Compound  Space group  System  Functional  Remark  Result
bare Mo(110)  -  MoOCl4 adsorbed on a full inhibitor layer of aniline (bound by aniline → C6H6N* + ½ H2; 2.6 per nm²), 1.54 nm² cell  transition-state theory on rev-vdW-DF2//r²SCAN+rVV10  not checked against measurements; each molecule is taken to wait as the bound ion; the adsorbed precursor is ionized, so this holds only at about one per cell; with estimated vibrations  activation energy of non-dissociative desorption at 400 °C (Arrhenius) 2.08 eV; log10 of the rate coefficient for molecular desorption in s⁻¹ at 250 °C -3.5; log10 of the rate coefficient for molecular desorption in s⁻¹ at 400 °C 1.0; log10 of the rate coefficient for molecular desorption in s⁻¹ at 550 °C 3.8
Ir(111) (clean surface)  -  surface Ir atom (bonded to 9 Ir, and to Si of the adsorbate; level with the adsorbate-free surface's top heavy atom) beside intact adsorbed SiCl4, areal coverage of 0.98 per square nanometer  r²SCAN on r²SCAN+rVV10 geometries  at best metastable, as a reacted form is lower  Bader charge on Ir in the ground state -0.37 e; Bader charge on Ir in the core-hole state, including the charge of the hole -0.52 e
bixbyite In2O3  Ia-3  Si on In's site next to interstitial O, charge +2, spin 1/2, on the In site with 6 O at a mean 2.19 Å, about C1 symmetry, nucleus: O with 1 O at 1.32 Å and 3 In at 2.21 to 2.49 Å, 1.32 Å from the atom with the most spin  PBEsol on HSE06 geometries  -  isotropic ¹⁷O HFCC -14.1 MHz; b(¹⁷O) in A∥ = a + 2b -51.2 MHz; ¹⁷O nuclear quadrupole coupling e²Qq/h -13.9 MHz; spin density integrated over the atom's Voronoi cell 0.296 electrons
Si2N2O  Cmc21  vacancy of O, charge +1, spin 1/2, about Cs symmetry, nucleus: O with 2 Si at 1.62 to 1.63 Å, 3.68 Å from the atom with the most spin, mean of 2 alike  DD-PBE0 on HSE06 geometries  this charge is never the stable one  isotropic ¹⁷O HFCC -2.97 MHz; b(¹⁷O) in A∥ = a + 2b -0.39 MHz; ¹⁷O nuclear quadrupole coupling e²Qq/h -5.44 MHz; spin density integrated over the atom's Voronoi cell 0.002 electrons
interstitial C near the interface of SiO2 on the polar faces of 4H-SiC  -  0.5 Å into the 4H-SiC from interface 1, the Si face, (0001), of 4H-SiC against SiO2, bonded to 2 C + 1 Si at charge +2, bonded to 1 C + 3 Si at charge -2  HSE06 hybrid DFT  one site in one model; this method missed its lab check  (+1/0) charge transition level above the a-SiO2 VBM 3.49 eV; energy from the +1/0 transition level up to the amorphous SiO2 CBM 3.98 eV
an isolated pair of neutral Ar and Nb atoms  -  lowest electronic state found, spin-unrestricted  scalar-relativistic r²SCAN  -  net number of unpaired spins at a separation of 2 Å 5; net number of unpaired spins at a separation of 2.2 Å 5; net number of unpaired spins at a separation of 2.4 Å 5; net number of unpaired spins at a separation of 2.6 Å 5; net number of unpaired spins at a separation of 2.8 Å 5
diamond cubic Si  Fd-3m  interstitial Mg, net spin 0 μB at charge +2 and 1 μB at charge +1  HSE06 hybrid DFT  depends on the cell's size; such energies were too low in their lab check  vertical emission energy for recombination of a conduction band electron with the defect in charge state +2 0.25 eV; vertical electron photoionization energy of the defect in charge state +1 0.26 eV; vertical photoluminescence energy for hole capture at charge +1 0.88 eV; vertical photoionisation energy for hole release from charge state +2 0.89 eV
Al(C2H5)3_ad → Al(C2H5)2_ad + C2H5_ad on CuAl2(001) (θ phase, Al-terminated, 4.1 preadsorbed C2H5/nm²)  -  in-plane cell area 1.46 nm²  RPBE//rev-vdW-DF2  the layer rearranges into a higher form than its reference, and a lower one may exist; getting through the layer probably has a higher barrier  apparent activation energy relative to the gas-phase reactant 2.05 eV
HF on fluorinated α-Al2O3(1-102) with 8.2 nm⁻² terminal F and 8.2 nm⁻² bridging F  -  coverage 0.82 × 10¹⁴ cm⁻², molecular state  r²SCAN+rVV10  partly dissociated, with a bond stretched by over 18%; the surface is metastable, as it has a lower form; a bond of the surface opens  shortest bond length between an F atom of the adsorbate and an Al atom of the surface 1.78 Å; shortest H···F hydrogen-bond distance in F-H···F, adsorbate as donor 1.19 Å; largest F-H bond length change upon adsorption 0.185 Å
Rb2SbBr6  Fm-3m  r2SCAN structure  r2SCAN meta-GGA  without dispersion, so weakly bound layers or chains may lie too far apart  Fermi velocity averaged over the Fermi surface 2.69 ×10⁵ m/s
the aqueous equilibrium [NiF(H2O)5]⁺ + F⁻ ⇌ [NiF2(H2O)4] + H2O  -  -  LC-ωPBE-D3(BJ)/SMD//B3LYP-D4 with no outer waters  the same calculation in ωB97M-V/SMD missed its lab check; the method's mean absolute error on like measurements is 8.8 log units  lg K for complex formation at 25 °C 9.6
gas-phase reaction SnCl3(dmae) → SnCl3 + dmae  -  dmae: 2-dimethylaminoethoxo  PBE0-D3(BJ)  -  interatomic distance from tin to the oxygen atom of the leaving ligand in the reactant 1.973 Å; interatomic distance from tin to the nitrogen atom of the leaving ligand in the reactant 2.382 Å; cumulative Wiberg-Mayer bond order of the leaving ligand to the remaining fragment 0.99; Bader charge of the leaving ligand in the reactant -0.47 e; unrelaxed electronic dissociation energy 393 kJ/mol
bare W(110) slab  -  reaction [C4H11O3Si]H* + HfCl4 → [C4H11O3Si]HfCl3* + HCl at a full inhibitor layer of butyltrihydroxysilane (bound by Si(nBu)(OH)3 → SiC4H11O3* + ½ H2; 5.4 per nm²), 1.48 nm² supercell, gas pressure 10 Pa  transition-state theory on r²SCAN+rVV10  not checked against measurements; a product has no bond to the surface, and might desorb; from a constrained structure, not a true saddle; the separated products may be too high; with estimated vibrations  log10(r_net / s⁻¹) per site at 150 °C, competing reactions neglected -19.9; log10(r_net / s⁻¹) per site at 250 °C, competing reactions neglected -16.4; log10(r_net / s⁻¹) per site at 350 °C, competing reactions neglected -13.9
perovskite CaHfO3  -  (110) film at +2% biaxial strain, space group Pnma  DFT (PBEsol)  not checked against measurements  E(strained) − E(stress-free) 25.2 meV per formula unit; mean in-plane stress (positive for tension) 3.7 GPa
RbCu4S3  P4/mmm  r2SCAN structure  DFT (PBEsol)  -  product of bulk resistivity and electron mean free path for current along a, with constant mean free path 21.8 ×10⁻¹⁶ Ω m²; ρ₀λ product along c (constant mean free path approximation) 121 ×10⁻¹⁶ Ω m²; resistivity × mean free path (constant MFP, based on direction-averaged conductivity) 30.0 ×10⁻¹⁶ Ω m²
amorphous In-Ga-Zn oxide (In:Ga:Zn = 2:1:3)  -  Ga atom (bonded to 4 O; to 5 O without the defect; 2.28 Å from the defect) at an O vacancy holding one H (charge +1; as H on metal; the missing O was bonded to 1 In, 2 Ga and 1 Zn; nearest metals Ga at 1.8 Å, Zn at 2.0 Å, Ga at 2.3 Å, In at 2.6 Å and In at 3.3 Å)  r2SCAN meta-GGA  not checked against measurements; a learned potential made the glass; without the cell's charged background, about 0.2 eV higher per unit of positive charge; with the core hole its sign may differ  initial-state Ga 1s binding energy relative to the average for gallium in the defect-free film 0.15 eV; initial-state gallium 1s core-electron binding energy minus that of the same atom without the defect 0.23 eV